Relaxed structures from a DFT study of a Si vacancy near the interface of SiO2 on the polar faces of 4H-SiC (model 4)

They can include metastable forms and reference structures, such as a clean host or a free molecule. Learned potentials proposed many of the starting structures, and made any amorphous part.

A periodic cell (C184H16O124Si235), relaxed in HSE06:
559
Lattice="10.6704 11.089 0 -11.524 11.089 0 -0.2095 -0.4619 25.8273" pbc="T T T"
C -0.866 9.231 0.579
C -1.296 20.313 0.57
C 0.775 3.356 0.74
C -2.193 4.153 0.66
C -3.914 9.981 0.682
C 7.189 9.981 0.684
C -9.869 11.5 0.736
C 9.329 12.232 0.731
C -4.811 13.031 0.711
C 6.302 13.03 0.705
C 0.34 14.426 0.744
C -2.636 15.228 0.67
C 2.949 5.576 0.837
C -0.01 6.317 0.815
C -3.036 7.052 0.812
C -6.019 7.755 0.844
C -8.904 8.58 0.778
C -6.91 10.686 0.766
C 4.198 10.698 0.8
C 1.232 11.497 0.753
C -1.772 12.229 0.756
C -5.601 15.834 0.838
C 5.508 15.822 0.817
C 2.526 16.64 0.792
C -0.463 17.381 0.786
C -3.475 18.14 0.819
C 5.064 7.787 0.919
C 2.211 8.601 0.854
C -7.749 13.692 0.861
C 3.352 13.68 0.857
Si -1.315 7.543 1.339
Si -2.171 10.473 1.274
Si 8.935 10.476 1.264
Si -5.201 11.259 1.272
Si 5.912 11.265 1.28
Si -3.068 13.478 1.32
Si 8.047 13.489 1.303
Si 1.261 17.896 1.324
Si -1.747 18.623 1.331
Si 0.388 20.851 1.33
Si 0.365 1.631 1.365
Si 2.489 3.851 1.391
Si -0.484 4.602 1.366
Si -3.459 5.325 1.39
Si 4.651 6.042 1.412
Si 1.703 6.839 1.396
Si -4.318 8.258 1.397
Si 6.781 8.266 1.418
Si 0.813 9.768 1.359
Si -8.167 11.954 1.399
Si 2.932 11.951 1.422
Si -0.059 12.703 1.395
Si 2.058 14.925 1.372
Si -0.924 15.67 1.367
Si -3.893 16.412 1.401
Si 4.227 17.11 1.374
Si -7.248 8.989 1.535
Si -6.073 14.172 1.546
Si 5.031 14.166 1.531
Si 3.859 9.048 1.643
C -1.326 7.542 3.242
C -2.184 10.472 3.197
C 8.936 10.477 3.188
C -5.167 11.233 3.208
C 5.972 11.252 3.211
C -3.045 13.449 3.231
C 8.08 13.47 3.209
C 1.243 17.895 3.235
C -1.748 18.623 3.236
C 0.382 20.83 3.23
C 0.383 1.622 3.25
C 2.503 3.85 3.288
C -0.473 4.591 3.258
C -3.463 5.309 3.275
C 4.664 6.057 3.308
C 1.689 6.859 3.311
C -4.315 8.27 3.279
C 6.792 8.28 3.298
C 0.793 9.744 3.254
C -8.159 11.958 3.285
C 2.925 11.966 3.302
C -0.04 12.678 3.294
C 2.063 14.926 3.263
C -0.913 15.65 3.258
C -3.891 16.398 3.287
C 4.236 17.118 3.274
C -7.279 9.002 3.366
C -6.038 14.172 3.376
C 5.061 14.161 3.362
C 3.84 9.106 3.505
Si 9.345 12.211 3.843
Si 0.797 3.349 3.887
Si -2.173 4.086 3.881
Si 2.944 5.583 3.909
Si -0.038 6.324 3.88
Si -3.03 7.037 3.885
Si -6.005 7.753 3.923
Si -0.917 9.252 3.873
Si -3.892 9.998 3.86
Si 7.232 10.006 3.858
Si -6.861 10.743 3.906
Si 1.247 11.427 3.938
Si -9.869 11.468 3.878
Si -1.768 12.197 3.86
Si -4.737 12.936 3.9
Si 6.398 12.953 3.875
Si -7.757 13.687 3.93
Si 3.327 13.693 3.91
Si 0.367 14.413 3.89
Si -2.613 15.159 3.89
Si -5.591 15.911 3.936
Si 5.507 15.899 3.916
Si 2.511 16.645 3.872
Si -0.469 17.385 3.86
Si -3.451 18.127 3.892
Si 1.658 19.6 3.895
Si -1.323 20.338 3.859
Si 5.1 7.786 3.961
Si 2.09 8.59 3.988
Si 4.298 10.9 4.04
C 7.248 9.989 5.748
C 9.347 12.199 5.741
C -1.319 20.329 5.75
C 0.795 3.338 5.768
C -2.184 4.062 5.766
C 2.927 5.602 5.787
C -0.057 6.3 5.764
C -3.047 7.02 5.771
C -6.021 7.756 5.794
C 5.084 7.76 5.82
C -0.938 9.24 5.761
C -3.903 9.988 5.757
C -6.871 10.735 5.786
C -9.867 11.463 5.764
C -1.768 12.185 5.755
C -4.74 12.93 5.786
C 6.394 12.927 5.75
C -7.746 13.691 5.8
C 3.342 13.661 5.77
C 0.378 14.362 5.769
C -2.61 15.141 5.775
C -5.591 15.896 5.805
C 5.502 15.885 5.785
C 2.509 16.627 5.756
C -0.472 17.358 5.751
C -3.458 18.109 5.776
C 1.655 19.593 5.774
C 2.046 8.69 5.894
C 1.304 11.287 5.865
Si 4.655 12.368 6.213
Si 2.071 2.106 6.403
Si -0.907 2.831 6.399
Si 4.211 4.338 6.408
Si 1.222 5.066 6.391
Si -1.766 5.787 6.394
Si -4.752 6.519 6.412
Si 3.348 7.347 6.433
Si 0.338 8.026 6.418
Si -2.637 8.748 6.394
Si -5.601 9.491 6.412
Si 5.574 9.46 6.431
Si -8.584 10.233 6.397
Si -0.501 10.944 6.406
Si -3.47 11.697 6.414
Si 7.654 11.701 6.395
Si -6.452 12.453 6.422
Si 1.666 13.112 6.411
Si -1.337 13.901 6.405
Si 6.782 14.65 6.404
Si -4.313 14.653 6.421
Si 3.789 15.383 6.386
Si 0.806 16.11 6.379
Si -2.181 16.866 6.393
Si -5.166 17.613 6.43
Si 2.935 18.351 6.395
Si -0.049 19.089 6.39
Si -3.021 19.833 6.39
Si -0.903 22.057 6.384
C 2.091 10.105 6.551
C 2.409 10.19 8.079
C 4.628 12.373 8.175
C -0.057 -0.12 8.276
C 2.07 2.102 8.285
C -0.916 2.816 8.3
C -3.9 3.545 8.294
C 4.215 4.304 8.281
C 1.216 5.045 8.271
C -1.783 5.768 8.281
C -4.769 6.512 8.293
C 6.339 6.514 8.305
C -7.74 7.254 8.278
C 3.354 7.266 8.301
C 0.329 7.992 8.296
C -2.64 8.74 8.285
C 8.479 8.741 8.279
C -5.605 9.483 8.31
C 5.507 9.464 8.308
C -8.587 10.226 8.286
C -0.519 10.963 8.286
C -3.482 11.694 8.309
C 7.633 11.686 8.286
C -6.455 12.435 8.313
C 1.636 13.175 8.278
C -1.345 13.901 8.305
C -4.317 14.648 8.315
C 3.788 15.372 8.258
C 0.796 16.122 8.259
C -2.193 16.863 8.281
C -0.061 19.091 8.281
Si 4.168 10.676 8.82
Si 3.362 13.635 8.84
Si -1.344 1.09 8.932
Si 0.787 3.331 8.918
Si -2.193 4.045 8.928
Si -5.187 4.777 8.9
Si 2.929 5.526 8.885
Si -0.076 6.257 8.892
Si -3.066 7.006 8.892
Si 5.061 7.748 8.928
Si -6.042 7.755 8.919
Si -9.015 8.493 8.892
Si 2.049 8.489 8.87
Si -0.94 9.244 8.905
Si -3.9 9.975 8.942
Si 7.212 9.971 8.932
Si -6.887 10.708 8.941
Si -9.869 11.467 8.892
Si 1.201 11.451 8.86
Si -1.787 12.18 8.944
Si -4.751 12.928 8.947
Si 6.33 12.898 8.883
Si -7.741 13.671 8.9
Si 0.363 14.412 8.909
Si -2.608 15.143 8.937
Si -5.608 15.875 8.918
Si 2.508 16.602 8.871
Si -0.481 17.351 8.882
Si -3.478 18.099 8.894
Si -1.341 20.336 8.893
C 2.931 5.506 10.746
C 2.068 8.496 10.746
C 1.229 11.462 10.73
C 3.368 13.641 10.72
C 2.51 16.59 10.734
C -1.357 1.082 10.835
C 0.784 3.334 10.812
C -2.186 4.052 10.83
C -5.194 4.774 10.781
C -0.064 6.258 10.758
C -3.071 7.004 10.758
C -6.047 7.757 10.811
C 5.051 7.755 10.813
C -9.018 8.488 10.767
C -0.929 9.249 10.776
C -3.897 9.975 10.842
C 7.204 9.971 10.827
C -6.89 10.699 10.847
C 4.179 10.685 10.765
C -9.867 11.476 10.759
C -1.787 12.173 10.846
C -4.75 12.927 10.843
C 6.333 12.913 10.791
C -7.738 13.66 10.768
C 0.362 14.419 10.801
C -2.604 15.147 10.839
C -5.618 15.867 10.798
C -0.479 17.349 10.752
C -3.489 18.095 10.758
C -1.342 20.339 10.768
Si 1.657 6.743 11.337
Si -1.348 7.504 11.323
Si 0.798 9.747 11.342
Si 1.239 17.828 11.342
Si -1.764 18.594 11.319
Si 0.359 1.6 11.404
Si 2.516 3.781 11.412
Si -3.494 5.277 11.405
Si -6.477 6.016 11.383
Si 4.618 6.018 11.392
Si -4.33 8.245 11.428
Si 6.771 8.244 11.421
Si -10.291 9.749 11.351
Si 5.9 11.193 11.431
Si -8.164 11.965 11.432
Si 2.932 11.952 11.39
Si -0.064 12.684 11.391
Si -6.06 14.142 11.446
Si 5.035 14.132 11.412
Si 2.1 14.858 11.383
Si -3.914 16.371 11.413
Si -2.63 2.33 11.464
Si -0.481 4.572 11.492
Si -7.342 8.969 11.48
Si 3.747 8.969 11.452
Si -2.194 10.44 11.521
Si 8.907 10.438 11.51
Si -5.179 11.203 11.483
Si -3.045 13.429 11.491
Si -0.898 15.664 11.489
C -1.353 7.503 13.137
C -1.773 18.59 13.133
C 1.695 6.689 13.176
C -10.25 9.798 13.191
C 0.842 9.798 13.18
C -0.078 12.69 13.247
C 1.275 17.773 13.181
C 0.343 1.605 13.258
C 2.634 3.655 13.312
C -3.533 5.265 13.285
C -6.498 6.02 13.251
C 4.596 6.022 13.259
C -4.322 8.237 13.317
C 6.777 8.236 13.308
C 5.906 11.199 13.339
C -8.126 12.121 13.349
C 2.973 12.114 13.311
C 4.874 14.086 13.33
C 2.216 14.735 13.284
C -3.956 16.357 13.294
C -2.645 2.347 13.39
C 3.726 8.97 13.428
C -5.18 11.205 13.381
C -3.061 13.443 13.412
C -6.222 14.093 13.36
C -0.45 4.602 13.49
C -7.367 8.968 13.453
C -2.182 10.405 13.543
C 8.915 10.404 13.532
C -0.868 15.69 13.489
C 3.349 13.649 13.742
Si -3.002 7.004 13.811
Si 1.243 11.504 13.841
C -7.751 13.659 13.773
Si -3.424 18.098 13.81
Si -5.287 4.76 13.869
Si 2.928 5.453 13.863
Si 0 6.474 13.917
Si -6.013 7.697 13.919
Si 5.083 7.703 13.909
Si 1.897 8.42 13.901
Si -0.749 9.098 13.924
Si 4.179 10.747 13.94
Si -9.861 11.506 13.859
Si 0.44 14.361 13.937
Si -5.712 15.858 13.885
Si 2.507 16.531 13.853
Si -0.421 17.561 13.917
Si 1.473 19.505 13.911
Si -1.174 20.185 13.924
Si -1.326 1.1 13.983
Si 0.856 3.276 13.951
Si -2.237 4.103 14.003
Si 7.124 9.932 14.039
Si -6.915 10.75 13.968
Si -1.742 12.189 13.99
Si -4.796 12.945 14.004
Si 6.292 12.937 13.978
Si -2.655 15.199 14.014
Si -3.969 9.93 14.062
H 3.331 13.657 14.834
H -7.77 13.674 14.864
C 0.385 8.009 15.127
C -0.043 19.093 15.129
O -2.662 6.962 15.42
O -3.086 18.066 15.42
O -5.45 4.878 15.496
O 2.797 5.431 15.495
O -5.737 7.481 15.532
O 5.357 7.499 15.525
O -10.043 11.528 15.505
O 1.081 11.529 15.488
O -5.879 15.985 15.511
O 2.377 16.49 15.485
O -1.056 1.207 15.614
O 0.874 3.01 15.593
O -2.489 4.338 15.629
O -6.863 10.664 15.61
O 4.227 10.666 15.582
O -1.456 12.292 15.619
O -4.605 13.006 15.633
O 6.475 12.994 15.611
O 0.469 14.096 15.579
O -2.91 15.444 15.637
O -4.356 9.849 15.686
O 6.734 9.865 15.664
Si 0.453 1.531 16.159
H 0.393 8.067 16.208
Si 0.055 12.618 16.151
H -0.038 19.15 16.21
Si -2.646 5.729 16.474
Si -5.498 6.179 16.48
Si 5.597 6.205 16.485
Si -3.072 16.837 16.479
Si -5.668 10.206 16.611
Si 5.419 10.209 16.589
Si 2.887 5.49 17.103
Si 2.458 16.557 17.094
Si -4.809 12.93 17.229
Si 6.277 12.927 17.211
O -4.065 5.998 17.268
O -4.491 17.115 17.27
O -1.327 5.733 17.395
O -6.805 6.238 17.441
O 4.291 6.268 17.447
O -1.756 16.836 17.405
O 1.431 6.082 17.53
O 1.006 17.161 17.514
O -5.286 11.44 17.567
O 5.79 11.441 17.551
O -6.007 13.947 17.574
O 5.087 13.954 17.558
O 0.544 1.453 17.747
O 4.836 9.198 17.738
O 0.156 12.538 17.739
O -6.255 9.201 17.763
O 3.2 4.111 17.889
O 2.757 15.179 17.889
Si -0.037 6.202 18.229
O -3.518 13.106 18.204
O 7.563 13.096 18.197
Si -0.454 17.293 18.226
O -0.362 7.759 18.56
Si -7.054 14.524 18.648
Si 4.039 14.516 18.641
O -0.763 18.852 18.555
O -0.588 10.382 19.115
O -1.021 21.466 19.126
Si 0.228 0.871 19.215
Si -0.177 11.962 19.206
Si -6.524 9.622 19.32
Si 4.576 9.6 19.301
O -7.587 10.831 19.498
O 3.521 10.812 19.499
O -7.777 13.381 19.482
O 3.342 13.361 19.479
O 0.027 5.248 19.555
Si -0.021 8.95 19.598
O -0.382 16.337 19.551
Si -0.444 20.038 19.605
O 1.58 8.991 19.73
O -6.123 15.4 19.669
O 4.961 15.404 19.659
O -1.011 1.748 19.8
O -9.515 9.006 19.752
O -1.407 12.855 19.785
Si 8.041 13.041 19.761
Si -3.026 13.053 19.762
O 5.971 9.933 19.989
O -5.137 9.979 20.01
O -9.945 12.04 20.107
O 1.169 12.03 20.107
O 2.234 6.455 20.239
O 4.017 8.339 20.159
O -7.076 8.363 20.186
Si -8.327 12.076 20.202
Si 2.787 12.06 20.203
O 1.818 17.558 20.234
O -3.195 3.366 20.364
O -3.597 14.463 20.368
Si -8.574 8.021 20.619
Si 2.52 8.011 20.604
O 7.472 11.845 20.713
O -3.577 11.852 20.715
Si 1.056 5.46 20.767
Si -5.072 14.98 20.844
Si 6.008 14.995 20.839
Si 0.65 16.551 20.76
O -2.836 9.298 20.961
O 8.269 9.308 20.969
O -0.522 8.506 21.073
Si 7.044 10.332 21.087
Si -4.038 10.351 21.09
O -0.952 19.574 21.071
O 1.762 4.161 21.43
O 1.365 15.252 21.416
O -5.704 13.69 21.581
O 5.364 13.73 21.602
O -2.514 6.778 21.74
O -2.952 17.86 21.741
O -4.534 5.166 21.842
Si -1.93 8.283 21.811
O -7.891 12.217 21.769
O 3.221 12.196 21.77
Si -2.361 19.364 21.81
O -4.955 16.229 21.863
O 0.369 6.2 22.034
O -0.04 17.277 22.031
O -8.955 8.212 22.197
O 2.143 8.216 22.182
Si -6.944 13.292 22.512
Si 4.144 13.278 22.532
O -4.555 10.086 22.609
O 6.513 10.052 22.6
Si -3.609 6.127 22.745
Si -4.032 17.201 22.756
Si 2.446 4.387 22.901
O -7.705 14.668 22.895
Si 1.996 15.467 22.912
Si 1.379 7.041 23.012
O 3.338 14.611 22.971
Si 0.958 18.118 23.022
O 2.588 5.966 23.299
O 2.173 17.046 23.302
O -4.464 7.398 23.373
O 6.632 7.376 23.389
O -1.876 8.584 23.415
O -2.311 19.664 23.414
Si -4.853 8.963 23.744
Si 6.239 8.941 23.755
O -2.875 5.196 23.893
O -6.335 12.697 23.898
O 4.797 12.671 23.894
O -3.285 16.274 23.902
O 4.64 9.026 24.017
O -6.457 9.056 23.977
O 0.952 1.435 24.146
O -0.945 3.328 24.117
O 1.545 3.895 24.121
O -11.095 10.063 24.1
O -0.007 10.09 24.113
O -3.881 13.666 24.081
O 7.255 13.661 24.08
O -1.408 14.334 24.128
O 1.026 15.032 24.102
O 0.365 7.503 24.184
O 2.559 10.741 24.201
O -8.551 10.771 24.175
O 0.593 12.536 24.151
O -0.08 18.563 24.182
Si -0.699 8.703 24.535
Si -1.13 19.775 24.529
Si -2.429 3.769 24.595
Si -2.871 14.836 24.604
Si 0.487 2.869 24.721
Si -10.05 11.11 24.71
Si 1.064 11.109 24.727
Si 0.046 13.942 24.724
Si -7.629 9.649 24.905
Si -5.265 13.404 24.889
Si 5.864 13.392 24.878
Si 3.479 9.631 24.952
O -4.059 9.464 25.068
O 7.043 9.456 25.069
O -8.639 8.357 25.237
O 5.333 14.945 25.245
O 2.474 8.348 25.314
O -5.789 14.958 25.264
H -0.183 5.854 25.548
H -3.279 6.586 25.548
H -1.954 11.786 25.485
H 9.136 11.78 25.46
H 2.346 16.189 25.53
H -0.675 16.902 25.519
H 2.75 5.148 25.573
H -6.29 7.305 25.58
H -7.894 13.245 25.596
H 3.209 13.21 25.592
H -3.728 17.674 25.556
H 4.75 7.368 25.659
